{"compound": "Ti3PdAl2 intermetallic", "system": "(100) thin film, ~10 Å slab cut parallel to {110} of the tetragonal parent structure, with In occupying the outermost Al sites", "method": "PBEsol", "nearest-neighbor distance averaged over all atoms [Å]": 2.685, "height difference Δz between the highest and lowest atoms [Å]": 8.140, "separation between a replacement atom and the closest atom in the rest of the thin film [Å]": 2.900}
{"compound": "Mg3Ge2 (magnesium germanide)", "space_group": "P43212, No. 96", "system": "(100) surface plane, t_film = 8.0 Å", "method": "r2SCAN", "nearest-neighbor distance averaged over all atoms [Å]": 2.695, "separation of the film's two opposite outermost atomic planes [Å]": 7.700, "shortest interatomic distance [Å]": 2.594}
{"compound": "HgGe2S2 (11-20) surface", "space_group": "R-3m, No. 166", "system": "t_film = 5.4 Å", "method": "r2SCAN", "nearest-neighbor distance averaged over all atoms [Å]": 2.481, "separation of the film's two opposite outermost atomic planes [Å]": 3.537, "shortest interatomic distance [Å]": 2.249}
{"compound": "NbTe5 (niobium telluride)", "space_group": "Cmcm, No. 63", "system": "nanosheet, 2 ML", "method": "r2SCAN+D3(BJ)", "nearest-neighbor distance averaged over all atoms [Å]": 2.821, "height difference Δz between the highest and lowest atoms [Å]": 12.10, "mean interlayer d-spacing [Å]": 7.214}
{"compound": "ZrInSn intermetallic", "space_group": "Cmcm, No. 63", "system": "(001) surface plane, t_film = 8.3 Å", "method": "r2SCAN", "nearest-neighbor distance averaged over all atoms [Å]": 2.968, "separation of the film's two opposite outermost atomic planes [Å]": 6.521, "shortest interatomic distance [Å]": 2.937}
{"compound": "W6Ag intermetallic", "space_group": "R-3, No. 148", "system": "(10-10) surface plane, t_film = 6.9 Å", "method": "r2SCAN", "nearest-neighbor distance averaged over all atoms [Å]": 2.613, "separation of the film's two opposite outermost atomic planes [Å]": 5.807, "shortest interatomic distance [Å]": 2.569}
{"compound": "PdCuZnAl intermetallic", "space_group": "F-43m, No. 216", "system": "(110) surface plane, t_film = 10.6 Å", "method": "r2SCAN", "nearest-neighbor distance averaged over all atoms [Å]": 2.552, "separation of the film's two opposite outermost atomic planes [Å]": 8.620, "shortest interatomic distance [Å]": 2.515}
{"compound": "Ni2AlP", "space_group": "P21/c", "system": "(010) surface, 8.2 Å film", "method": "r2SCAN", "nearest-neighbor distance averaged over all atoms [Å]": 2.247, "separation of the film's two opposite outermost atomic planes [Å]": 7.659, "shortest interatomic distance [Å]": 2.140}